Calculated properties

[r²SCAN+rVV10 with HSE06 band edges] SnSe (010) [Cmcm] with a cubic PbS (100) overlayer: valence-band edge of PbS above that of SnSe = -0.159 eV, conduction-band edge of PbS above that of SnSe = -0.206 eV
[r²SCAN+rVV10 with HSE06 band edges] orthorhombic AgCuS (010) with a rock-salt LiF (100) overlayer: valence-band edge of LiF above that of AgCuS = -3.56 eV, conduction-band edge of LiF above that of AgCuS = 7.16 eV
[r²SCAN+rVV10 with HSE06 band edges] tetragonal Zr₃GeO₈ (001) with a tetragonal ZrO₂ (001) overlayer: valence-band edge of ZrO₂ above that of Zr₃GeO₈ = -0.0153 eV, conduction-band edge of ZrO₂ above that of Zr₃GeO₈ = -0.0382 eV
[r²SCAN+rVV10 with HSE06 band edges] rhombohedral YOF (0001) with a trigonal La₂O₃ (0001) overlayer, lattice match 3: valence-band edge of La₂O₃ above that of YOF = 1.12 eV, conduction-band edge of La₂O₃ above that of YOF = -0.265 eV
[r²SCAN+rVV10 with HSE06 band edges] Pnma SrSnO3(010) on Fd-3m Ge(100): valence-band edge of SrSnO₃ above that of Ge = -3.11 eV, conduction-band edge of SrSnO₃ above that of Ge = -0.211 eV
[r²SCAN+rVV10 with HSE06 band edges] cubic Y₂O₃ (110) with a cubic GaP (110) overlayer: valence-band edge of GaP above that of Y₂O₃ = 3.05 eV, conduction-band edge of GaP above that of Y₂O₃ = -0.417 eV
[r²SCAN+rVV10 with HSE06 band edges] Pnnm CaBr2(010) on Fm-3m CsH(100): valence-band edge of CaBr₂ above that of CsH = -2.13 eV, conduction-band edge of CaBr₂ above that of CsH = 0.530 eV
[r²SCAN+rVV10 with HSE06 band edges] cubic LaAlO₃ (110) with an orthorhombic Ta₃N₅ (001) overlayer: valence-band edge of Ta₃N₅ above that of LaAlO₃ = 2.11 eV, conduction-band edge of Ta₃N₅ above that of LaAlO₃ = -0.521 eV
[r²SCAN+rVV10 with HSE06 band edges] Pnma Li3PO4(101) on Imma Zn2SnO4(001) [spinel (100)]: valence-band edge of Li₃PO₄ above that of Zn₂SnO₄ = -1.83 eV, conduction-band edge of Li₃PO₄ above that of Zn₂SnO₄ = 3.32 eV
[r²SCAN+rVV10 with HSE06 band edges] Pmc21 ScAlN2(100) [wurtzite (11-20)] on Pmn21 AgCu2PS4(110): valence-band edge of ScAlN₂ above that of AgCu₂PS₄ = 0.116 eV, conduction-band edge of ScAlN₂ above that of AgCu₂PS₄ = 1.83 eV
[r²SCAN+rVV10 with HSE06 band edges] orthorhombic BeSiN₂ (010) with a rhombohedral Al₂O₃ (011̄2) overlayer: valence-band edge of Al₂O₃ above that of BeSiN₂ = -1.67 eV, conduction-band edge of Al₂O₃ above that of BeSiN₂ = 0.0234 eV
[r²SCAN+rVV10 with HSE06 band edges] cubic C (110) with a monoclinic YNbO₄ (010) overlayer: valence-band edge of YNbO₄ above that of C = -2.42 eV, conduction-band edge of YNbO₄ above that of C = -2.54 eV
[r²SCAN+rVV10 with HSE06 band edges] Fm-3m Li2S(111) on P-3m1 Ac2O3(0001): valence-band edge of Li₂S above that of Ac₂O₃ = 0.237 eV, conduction-band edge of Li₂S above that of Ac₂O₃ = -0.319 eV
[r²SCAN+rVV10 with HSE06 band edges] rhombohedral RbTmS₂ (101̄4) with a rhombohedral NaInSe₂ (112̄0) overlayer, lattice match 2 (remark: 4f levels left out): valence-band edge of NaInSe₂ above that of RbTmS₂ = -0.168 eV, conduction-band edge of NaInSe₂ above that of RbTmS₂ = -1.57 eV
[r²SCAN+rVV10 with HSE06 band edges] orthorhombic MgB₇ (001) with a hexagonal PbI₂ (0001) [4H polytype] overlayer: valence-band edge of PbI₂ above that of MgB₇ = -1.12 eV, conduction-band edge of PbI₂ above that of MgB₇ = -1.08 eV
[r²SCAN+rVV10 with HSE06 band edges] tetragonal SrS₂ (001) with a rock-salt LiI (100) overlayer: valence-band edge of LiI above that of SrS₂ = 0.445 eV, conduction-band edge of LiI above that of SrS₂ = 3.03 eV
[r²SCAN+rVV10 with HSE06 band edges] rhombohedral Cs₂O (0001) with a hexagonal BeO (112̄0) overlayer: valence-band edge of BeO above that of Cs₂O = -6.01 eV, conduction-band edge of BeO above that of Cs₂O = 1.32 eV
[r²SCAN+rVV10 with HSE06 band edges] cubic LaN (100) with a rock-salt MgO (100) overlayer: valence-band edge of MgO above that of LaN = -2.87 eV, conduction-band edge of MgO above that of LaN = 3.18 eV
[r²SCAN+rVV10 with HSE06 band edges] rhombohedral LaAlO₃ (101̄4) with a cubic MgS (100) overlayer: valence-band edge of MgS above that of LaAlO₃ = 1.87 eV, conduction-band edge of MgS above that of LaAlO₃ = 0.466 eV
[r²SCAN+rVV10 with HSE06 band edges] tetragonal HgCdTe₂ (100) [zincblende (110)] with a monoclinic Cu₂SiSe₃ (010) overlayer: valence-band edge of Cu₂SiSe₃ above that of HgCdTe₂ = 0.305 eV, conduction-band edge of Cu₂SiSe₃ above that of HgCdTe₂ = 1.29 eV
[r²SCAN+rVV10 with HSE06 band edges] antifluorite Na₂Te (111) with a cubic LiCl (100) overlayer: valence-band edge of LiCl above that of Na₂Te = -3.18 eV, conduction-band edge of LiCl above that of Na₂Te = 2.00 eV
[r²SCAN+rVV10 with HSE06 band edges] monoclinic PbTi₃O₇ (001) with a trigonal Pr₂O₃ (0001) overlayer (remark: 4f levels left out): valence-band edge of Pr₂O₃ above that of PbTi₃O₇ = -0.363 eV, conduction-band edge of Pr₂O₃ above that of PbTi₃O₇ = 1.55 eV
[r²SCAN+rVV10 with HSE06 band edges] F-43m CdS(110) on Fdd2 Ba3P4(110): valence-band edge of CdS above that of Ba₃P₄ = -1.88 eV, conduction-band edge of CdS above that of Ba₃P₄ = -0.841 eV
[r²SCAN+rVV10 with HSE06 band edges] cubic Si (110) with a tetragonal ZnF₂ (110) overlayer: valence-band edge of ZnF₂ above that of Si = -4.40 eV, conduction-band edge of ZnF₂ above that of Si = 0.641 eV